AgIn5 [I4/mcm] by GAM → average DOS within approximately ±0.4 eV of the Fermi level 0.379 states/eV per atom
AuBe5-type HfNi5 by HSE06 → average DOS within approximately ±0.4 eV of the Fermi level 0.338 states/eV per atom, spin polarization ratio near the Fermi energy -21.30 %, largest atomic spin magnetic moment 0.975 Bohr magnetons
rock salt indium(III) arsenide [Fm-3m], Ag-on-In substitution (AgIn), site fraction 1/16 by LDA → average DOS within approximately ±0.4 eV of the Fermi level 0.524 states/eV per atom
SrGaBi [Pnma] by r2SCAN → average DOS within approximately ±0.4 eV of the Fermi level 0.163 states/eV per atom
SnSi3C2Ge2 [Fmm2] by TASK (remark: doubtful) → average DOS within approximately ±0.4 eV of the Fermi level 0.203 states/eV per atom
Pd19PtAl8 [C2] by r2SCAN → average DOS within approximately ±0.4 eV of the Fermi level 0.338 states/eV per atom
HfRhZn2 [Cmm2] by LDA → average DOS within approximately ±0.4 eV of the Fermi level 0.593 states/eV per atom
Nb4WMo3 [P4/mmm], Cr substituting for Mo (site 1 of 2), 1 in 12 by HISS → average DOS within approximately ±0.4 eV of the Fermi level 0.647 states/eV per atom
Hf4SiC2 [P21/m], B-on-C substitution (BC), site fraction 1/8 by PBEsol → average DOS within approximately ±0.4 eV of the Fermi level 0.424 states/eV per atom
HfPd6In [P4/mmm] by MS-PBEl → average DOS within approximately ±0.4 eV of the Fermi level 0.478 states/eV per atom
Ca3La2 [R-3m], neutral La-on-Ca antisite (LaCa) (next to 12 Ca), 35-site supercell by r2SCAN → average DOS within approximately ±0.4 eV of the Fermi level 1.331 states/eV per atom
cesium ozonide [P21/c] by SOGGA → average DOS within approximately ±0.4 eV of the Fermi level 0.658 states/eV per atom
EuGa2Al2 [I4/mmm], neutral vacant Al site (VAl), 25-site supercell by HISS → average DOS within approximately ±0.4 eV of the Fermi level 0.215 states/eV per atom, spin polarization ratio near the Fermi energy 5.20 %, net μ_spin per cell 35.15 Bohr magnetons, largest atomic spin magnetic moment 6.981 Bohr magnetons
Ta3MoAsP3 [Amm2], neutral Ta vacancy (next to 2 As and 4 P), 24-atom cell by r2SCAN → average DOS within approximately ±0.4 eV of the Fermi level 0.398 states/eV per atom
SrIrIn6 [Pmma], neutral vacant Sr site (VSr), 32-site supercell by HSE06 → average DOS within approximately ±0.4 eV of the Fermi level 0.263 states/eV per atom
PtIn2 [Fm-3m], Ta substituting for In, 6.25% Ta by r2SCAN (remark: doubtful: the k-mesh, or the interpolation on it, may be too coarse) → average DOS within approximately ±0.4 eV of the Fermi level 0.460 states/eV per atom
Sc8C3NS3 [R-3m], neutral vacant C site (VC), 30-site supercell by HSE06 → average DOS within approximately ±0.4 eV of the Fermi level 0.300 states/eV per atom
La2Pd4GaAs3 [P-4m2] by r2SCAN → average DOS within approximately ±0.4 eV of the Fermi level 0.441 states/eV per atom
WMnPd14 [P4/mmm], neutral Mn-on-Pd antisite (MnPd) (site 1 of 5), 32-site supercell by HSE12 → average DOS within approximately ±0.4 eV of the Fermi level 0.459 states/eV per atom, spin polarization ratio near the Fermi energy -9.59 %, net μ_spin per cell 13.91 Bohr magnetons, largest atomic spin magnetic moment 4.572 Bohr magnetons
Hf2ZrV2Se10 [C2/m], P-on-Se substitution (P_Se) (next to 2 Hf and 1 V), x_P = 10% by optB86b-vdW → average DOS within approximately ±0.4 eV of the Fermi level 0.457 states/eV per atom, spin polarization ratio near the Fermi energy 41.26 %, net μ_spin per cell 1.198 Bohr magnetons, largest atomic spin magnetic moment 1.176 Bohr magnetons
CaCu2Sb2O4Se2 [I4/mmm], neutral Cu-on-Sb antisite, 44-atom cell by HSE06+D3(BJ) → average DOS within approximately ±0.4 eV of the Fermi level 0.250 states/eV per atom
MgCu2In [P63/mmc], neutral Mg-on-Cu antisite (MgCu), 32-site supercell by r²SCAN+SOC → average DOS within approximately ±0.4 eV of the Fermi level 0.270 states/eV per atom
PtCu3Zn4 [Pmma], neutral vacant Zn site (VZn) (site 1 of 2), 32-site supercell by r2SCAN → average DOS within approximately ±0.4 eV of the Fermi level 0.289 states/eV per atom
WMo4N5 [P-6m2], neutral vacant N site (VN) (site 2 of 3), 40-site supercell by r2SCAN → average DOS within approximately ±0.4 eV of the Fermi level 0.499 states/eV per atom